{"formula": "TiGe₃C₄", "sg": "P3m1", "xc": "rSCAN", "orientationally averaged effective hole mass (harmonic average) [m_0]": 0.502}
{"formula": "Sc₆WO₁₂", "sg": "R-3", "case": "shear strain of +1.8% between the [1-100] and [0001] directions", "xc": "TPSSh", "calculated bandgap energy [eV]": 4.3}